DFT results

Be2Hg5Te7 (Cm, monoclinic), v_Te^{×} (site 1 of 7), 42-atom cell, from the pure elements | DFT (PBEsol) | defect formation energy: 1.4 eV
V2AlC MAX phase, Bi_V, 1 in 16 | vdW-DF (remark: doubtful: it includes the strain energy of another functional's geometry) | substitution energy: 6.4 eV
WC-type MoC, Ga_Mo, 1 in 18 | HSE06 hybrid DFT | density of states within about 0.4 eV of the Fermi level: 0.201 states/eV per atom
Ba2Sn3PbTe6 (Cm, monoclinic) | PET-MAD-S 1.6 (machine-learned potential) | energy of formation: -0.9 eV per atom
B2 NiMn (Pm-3m, cubic) | PBEsol+DMFT | largest lasting moment of a d shell in the paramagnet: 3.538 μB | largest instantaneous moment of a d shell: 3.689 μB
ordered K1.5Na0.5O (P-3m1, trigonal) | HSE06 hybrid DFT | energy of formation: -0.9 eV per atom
Cu4Ge2SeS5 (P1, triclinic) | DFT (PBEsol) | volume: 18 Å³ per atom
Rh5Sn (Cmmm), (010) surface, 17.4 Å film | r2SCAN meta-GGA | theoretical band gap: 0.0 eV
Nb2V3W3 (Cmmm, orthorhombic) | HISS | density of states within about 0.4 eV of the Fermi level: 0.759 states/eV per atom | shear modulus (Hill average): 37.67 GPa | Young's modulus (Hill average): 107.3 GPa | energy of mixing from V5W3 and Nb5W3 in the Cmmm structure: 48.41 meV/atom | Poisson's ratio (Hill average): 0.424 | longitudinal speed of sound in a polycrystal: 4.858 km/s
TaCo6Al (P-6m2, hexagonal), v_Co^{×} (site 2 of 2), 24-atom cell, from the pure elements | r²SCAN+rVV10 (remark: doubtful: it includes the strain energy of another functional's geometry) | defect formation energy: 1.2 eV
Sn3Sb4 (P-43m, cubic), Sb_i^{×}, 28-atom cell, Sb-rich | rev-vdW-DF2 (remark: doubtful: it includes the strain energy of another functional's geometry) | defect formation energy: 1.0 eV
Ga5PAs4 (Imm2), (100) surface, 4.0 Å film | DFT-LDA | electron affinity: 3.9 eV
PdSe (P42/mmc), (101) surface, 6.3 Å film | r²SCAN+SOC | ionization potential: 5.3 eV
KO2Cl (Cmcm, orthorhombic), Te_Cl, 1 in 8 | optB86b-vdW (remark: doubtful: it includes the strain energy of another functional's geometry) | substitution energy: -1.3 eV
Ba2SrCaSe3S (Pm) | DFT (PBEsol) | volume: 30 Å³ per atom
In3GaAl2AsP5 (Cm, monoclinic) | HSE12s (remark: doubtful: it includes the strain energy of another functional's geometry) | energy of mixing from In3GaAl2As6 and In3GaAl2P6 in the Cm structure: 6.638 meV/atom
AuAsTe4 (C2/m), (010) surface, 6.3 Å film | DFT (PBEsol) | surface energy: 0.3 J/m²
Ti4CuBi2 (I4/mcm, tetragonal) | DFT (PBEsol) | elastic constant C33: 167.7 GPa | elastic constant C44: 38.91 GPa | Poisson's ratio (Hill average): 0.308 | longitudinal speed of sound in a polycrystal: 4.170 km/s | transverse speed of sound in a polycrystal: 2.195 km/s | elastic Debye temperature: 274.3 K
In3SbS6 (P21/m), (010) surface, 7.7 Å film | HSE06 hybrid DFT (remark: doubtful: it includes the strain energy of another functional's geometry) | surface energy: 0.2 J/m²
Pt2CuIn4 (R-3m, rhombohedral), (11-20)-oriented surface, 6.4 Å film | HSE06 hybrid DFT | density of states within about 0.2 eV of the Fermi level: 0.418 states/eV per atom
TlLaCu2Cl6 (R-3, rhombohedral) | DD-RSH-CAM | reflectance at 589 nm: 6.826 % | refractive index at 589 nm: 1.707 | extinction coefficient at 589 nm: 0.000 | refractive index at 193 nm: 2.039 | extinction coefficient at 193 nm: 0.000
FeBi2SnO6 (P21/c), (010) surface, 9.0 Å film | DFT (PBEsol) | surface energy: 0.7 J/m²
SnO2 (P-3m1, trigonal), 2D form, 1 layer | optB88-vdW | electron affinity: 6.1 eV [measured: SnO2 (P42/mnm): electron affinity 4.8 eV]
CrCuAl2 (P4/mmm, tetragonal) | DFT (PBEsol) | density of states within about 0.4 eV of the Fermi level: 0.543 states/eV per atom | spin polarisation near the Fermi level: 6.90 % | largest spin moment on one atom: 1.270 μB
alpha′-Ag3In, Al_Ag, 1 in 24 | r2SCAN meta-GGA | mean distance from the doped site to its 12 nearest neighbours: 2.940 Å | change in volume per atom: -0.126 %
Cd4HgS2Te2Se (Cm, monoclinic) | PET-OMAD-S (machine-learned potential) | energy of formation: -0.4 eV per atom
CaY2Au3 (P4/mmm), (101) surface, 10.1 Å film | HSE06 hybrid DFT | work function: 3.4 eV
Mo5RuAl2 (P-4m2), neutral Al-on-Mo antisite (site 1 of 2), 32-atom cell | HISS | density of states within about 0.4 eV of the Fermi level: 0.374 states/eV per atom
Ag2CuAl9 (P-3, trigonal) | DFT (PBEsol) | density of states within about 0.4 eV of the Fermi level: 0.366 states/eV per atom
RuIrCuAl (P4mm, tetragonal) | DFT-LDA | theoretical band gap: 0.0 eV
Ge5Si9C2 (Pmm2), neutral Cu interstitial, 32-atom cell, from the pure elements | r2SCAN meta-GGA | defect formation energy: 1.8 eV
Ca12SnSi3O4 (Pm) | HSE06 hybrid DFT (remark: doubtful: it includes the strain energy of another functional's geometry) | energy of mixing from Ca3SiO and Ca3SnO in the Pnma structure: 7.736 meV/atom